First-principles data

compound, system, method, remark, mean initial-state ΔEB(O 1s) relative to the same atoms with no defect [eV]
amorphous form of InGaZnO4, "11 O atoms (those within 4 Å of the defect) at interstitial H (charge -1; as H on metal; nearest metals In at 2.1 Å, In at 2.1 Å, Zn at 2.7 Å, Ga at 2.7 Å and In at 2.7 Å)", r2SCAN meta-GGA, "not checked against measurements; a learned potential made the glass; usually not the lowest form at this charge; without the cell's charged background, about 0.2 eV higher per unit of positive charge", -0.16